First-principles data

DFT (r2SCAN) gives Au2HgSiSSe3 (Cm) a heat of formation of -0.22 eV atom⁻¹.
r2SCAN+D3(BJ) predicts that a freestanding sheet of VSe5 (Cmcm) (layer number N = 1) has a heat of formation of -0.33 eV atom⁻¹.
DFT (r2SCAN) predicts that Pd4Fr8SbAs3 (Imm2) has a heat of formation of -0.41 eV atom⁻¹.
hybrid DFT (HSE06) gives Pd2SrP4 (I4/mmm) (remark: doubtful: it includes the strain energy of another functional's geometry) a heat of formation of -0.74 eV atom⁻¹.
DFT (LDA) gives Al4PtNiIr4Mn2Hf4 (I-42m) (remark: doubtful: it includes the strain energy of another functional's geometry) a heat of formation of -0.81 eV atom⁻¹.
r2SCAN+SOC predicts that a sheet of TaMoTe4 (Pmn21) (1 layer) (remark: doubtful: it includes the strain energy of another functional's geometry) has a heat of formation of -0.32 eV atom⁻¹.
hybrid DFT (HSE06) predicts that InBa4O (I41/a) (remark: doubtful: it includes the strain energy of another functional's geometry) has a heat of formation of -0.98 eV atom⁻¹.
PET-OMat-S (machine-learned potential) predicts that Co5NiGa6 (Cmmm) has a heat of formation of -0.28 eV atom⁻¹.
rVV10 predicts that Sn5Zn2MgO8 (Pmm2) has a heat of formation of -1.48 eV atom⁻¹.
PET-OMat-S (machine-learned potential) predicts that Al8Ni2PtIrRu4 (Fmm2) has a heat of formation of -0.78 eV atom⁻¹.
DFT (r2SCAN) gives TlKO (C2/m) a heat of formation of -1.13 eV atom⁻¹.
PET-OMAD-S (machine-learned potential) predicts that Au4Y4Si3Ge (Cm) has a heat of formation of -0.90 eV atom⁻¹.
hybrid DFT (HSE06) predicts that PbGe3Si14C2 (Pm) (remark: doubtful: it includes the strain energy of another functional's geometry) has a heat of formation of 0.31 eV atom⁻¹.
DFT-PBEsol gives GaCa2GeAs (P21/m) a heat of formation of -0.70 eV atom⁻¹.
r2SCAN+SOC predicts that Sc6C2Bi3 (I4/mmm) (remark: doubtful: it includes the strain energy of another functional's geometry) has a heat of formation of -0.79 eV atom⁻¹.
MACE-MPA-0+D3(BJ) (machine-learned potential) gives Mo2SSe2Te (P-6m2) a heat of formation of -0.63 eV atom⁻¹.
hybrid DFT (HSE06) gives Sn2CdPbTe2Se2 (Pmmm) (remark: doubtful: it includes the strain energy of another functional's geometry) a heat of formation of -0.37 eV atom⁻¹.
r2SCAN+D3(BJ)-ATM gives BaSrGeO4 (P21/m) a heat of formation of -2.72 eV atom⁻¹.
DFT (LDA) predicts that CdMgZn4O6 (Cm) (remark: doubtful: it includes the strain energy of another functional's geometry) has a heat of formation of -1.71 eV atom⁻¹.
DFT-PBEsol gives Al2Ga2In2N3AsP2 (P1) a heat of formation of -0.29 eV atom⁻¹.
DFT (r2SCAN) gives Pt4Ti (Imma) a heat of formation of -0.70 eV atom⁻¹.
OFR2 gives Hf6N5 (C2/m) (remark: doubtful: it includes the strain energy of another functional's geometry) a heat of formation of -1.84 eV atom⁻¹.
PBEsol+D3(BJ) predicts that HgCd2C3N6 (C2/m) (remark: doubtful: it includes the strain energy of another functional's geometry) has a heat of formation of 0.20 eV atom⁻¹.
PET-OMat-S (machine-learned potential) predicts that Ga2In3As4Sb (R3m) has a heat of formation of -0.20 eV atom⁻¹.